{"formula": "hexagonal WMoO6", "sg": "No. 174", "xc": "r²SCAN+U", "density [g/cm³]": 5.07, "energy above competing phases [meV/atom]": 91}
{"formula": "Ra2HfTiO6", "sg": "Fm-3m", "xc": "r2SCAN", "density [g/cm³]": 9.13, "energy above competing phases [meV/atom]": 13, "cohesive energy [eV/atom]": 6.52}
{"formula": "Ag2MnSiSe4", "sg": "Pmn21", "xc": "r²SCAN+rVV10", "density [g/cm³]": 5.25, "energy above competing phases [meV/atom]": 25, "cohesive energy [eV/atom]": 3.64}
{"formula": "RhPt4Cu2", "sg": "R-3m", "xc": "r2SCAN", "density [g/cm³]": 16.96, "energy above competing phases [meV/atom]": 40, "cohesive energy [eV/atom]": 5.21, "states at Fermi level [per eV per atom]": 1.03}
{"formula": "cubic La3RhTe3", "sg": "No. 214", "xc": "r²SCAN+rVV10", "density [g/cm³]": 6.15, "energy above competing phases [meV/atom]": 291, "cohesive energy [eV/atom]": 5.05}
{"formula": "hexagonal Ta2Ga2C", "sg": "No. 194", "xc": "r2SCAN", "density [g/cm³]": 11.09, "energy above competing phases [meV/atom]": 6, "cohesive energy [eV/atom]": 6.30, "states at Fermi level [per eV per atom]": 0.29}
{"formula": "KMn8O16", "sg": "P1", "xc": "r²SCAN+U", "density [g/cm³]": 4.42, "measured": "KMn8O16 (cryptomelane, C2/m): density = 4.3 g/cm³"}
{"formula": "Sc16CdGe11", "sg": "P-4", "xc": "r2SCAN", "density [g/cm³]": 4.75, "energy above competing phases [meV/atom]": 48, "cohesive energy [eV/atom]": 4.71, "states at Fermi level [per eV per atom]": 0.32}
{"formula": "Be3ReO3N2H", "sg": "Pm", "xc": "r²SCAN+rVV10", "density [g/cm³]": 6.27, "energy above competing phases [meV/atom]": 19, "cohesive energy [eV/atom]": 5.92}
{"formula": "orthorhombic LiZnSnSbO6", "sg": "No. 34", "xc": "r²SCAN+rVV10", "density [g/cm³]": 6.11, "energy above competing phases [meV/atom]": 23, "cohesive energy [eV/atom]": 4.52}
{"formula": "tetragonal Cs2HfNiAs2", "sg": "No. 115", "xc": "r²SCAN+rVV10", "density [g/cm³]": 5.04, "cohesive energy [eV/atom]": 3.89, "states at Fermi level [per eV per atom]": 0.402}
{"formula": "ZrSe2", "sg": "P-3c1", "xc": "optB86b-vdW", "density [g/cm³]": 5.22, "energy above competing phases [meV/atom]": 18, "measured": "ZrSe2 (hexagonal, P-3m1): density = 5.48 g/cm³"}
{"formula": "monoclinic Na12(CN2)5", "sg": "No. 12", "xc": "r2SCAN", "density [g/cm³]": 2.04, "energy above competing phases [meV/atom]": 27, "cohesive energy [eV/atom]": 4.17, "states at Fermi level [per eV per atom]": 0.05}
{"formula": "triclinic CsAuSn15Te15", "sg": "No. 1", "xc": "r2SCAN", "density [g/cm³]": 6.23, "energy above competing phases [meV/atom]": 44, "cohesive energy [eV/atom]": 2.99}
{"formula": "tetragonal Sr15CaCu32O32", "sg": "No. 115", "xc": "B3LYP", "density [g/cm³]": 5.27}
{"formula": "cubic Na3La(O2)3", "sg": "No. 198", "xc": "r2SCAN", "density [g/cm³]": 4.04, "energy above competing phases [meV/atom]": 57, "cohesive energy [eV/atom]": 4.04}
{"formula": "x-Ca2SiO4", "sg": "P21/c", "xc": "r2SCAN", "density [g/cm³]": 2.88, "energy above competing phases [meV/atom]": 16, "cohesive energy [eV/atom]": 6.20, "measured": "Ca2SiO4 (orthorhombic): density = 2.97 g/cm³ (second of two orthorhombic forms listed)"}
{"formula": "MgNiAl6V8O32", "sg": "R3", "xc": "r²SCAN+rVV10", "density [g/cm³]": 3.27, "energy above competing phases [meV/atom]": 134, "cohesive energy [eV/atom]": 5.93}
{"formula": "rhombohedral Li2BaMg2GeTe2", "sg": "No. 166", "xc": "r²SCAN+rVV10", "density [g/cm³]": 4.05, "energy above competing phases [meV/atom]": 63, "cohesive energy [eV/atom]": 3.31}
{"formula": "NbSiSb", "sg": "P4/nmm", "xc": "r2SCAN", "density [g/cm³]": 7.35, "energy above competing phases [meV/atom]": -28, "cohesive energy [eV/atom]": 5.01, "states at Fermi level [per eV per atom]": 0.16}
{"formula": "tetragonal SrRuSi", "sg": "No. 129", "xc": "PBEsol", "density [g/cm³]": 5.29, "energy above competing phases [meV/atom]": -27, "states at Fermi level [per eV per atom]": 0.41}
{"formula": "monoclinic Fe4Ni5", "sg": "No. 12", "xc": "r2SCAN", "density [g/cm³]": 8.54, "energy above competing phases [meV/atom]": 50, "cohesive energy [eV/atom]": 4.72, "states at Fermi level [per eV per atom]": 0.66}
{"formula": "hexagonal La3CuSiTe7", "sg": "No. 173", "xc": "r2SCAN", "density [g/cm³]": 6.10, "energy above competing phases [meV/atom]": -5, "cohesive energy [eV/atom]": 4.27}
{"formula": "monoclinic Ta6Nb2C5As4", "sg": "No. 10", "xc": "r2SCAN", "density [g/cm³]": 11.49, "energy above competing phases [meV/atom]": 105, "cohesive energy [eV/atom]": 7.03, "states at Fermi level [per eV per atom]": 0.28}
{"formula": "monoclinic Hf3Sn7O20", "sg": "No. 10", "xc": "r2SCAN", "density [g/cm³]": 7.63, "energy above competing phases [meV/atom]": 13, "cohesive energy [eV/atom]": 5.73}
{"formula": "triclinic RbIn2Te4", "sg": "No. 2", "xc": "r²SCAN+rVV10", "density [g/cm³]": 4.93, "energy above competing phases [meV/atom]": 82, "cohesive energy [eV/atom]": 2.89}
{"formula": "triclinic Mg4Fe8(SO4)7(SeO4)F8", "sg": "No. 1", "xc": "r²SCAN+U", "density [g/cm³]": 3.42, "energy above competing phases [meV/atom]": 69}
{"formula": "Mg2HfTi2CN4", "sg": "C2/m", "xc": "r2SCAN", "density [g/cm³]": 6.23, "energy above competing phases [meV/atom]": 131, "cohesive energy [eV/atom]": 5.97, "states at Fermi level [per eV per atom]": 0.02}
{"formula": "CaNi2In2", "sg": "C2/m", "xc": "r2SCAN", "density [g/cm³]": 6.41, "energy above competing phases [meV/atom]": 65, "cohesive energy [eV/atom]": 3.52, "states at Fermi level [per eV per atom]": 0.59}
{"formula": "rhombohedral NaAcMg4Zn12N12", "sg": "No. 146", "xc": "r²SCANh", "density [g/cm³]": 6.09}
{"formula": "tetragonal CsMgTeF", "sg": "No. 111", "xc": "r²SCAN+rVV10", "density [g/cm³]": 3.85, "energy above competing phases [meV/atom]": 228, "cohesive energy [eV/atom]": 3.53}
{"formula": "tetragonal Mg3Pt6HgGa2", "sg": "No. 139", "xc": "r2SCAN", "density [g/cm³]": 14.17, "energy above competing phases [meV/atom]": 40, "cohesive energy [eV/atom]": 4.49, "states at Fermi level [per eV per atom]": 0.21}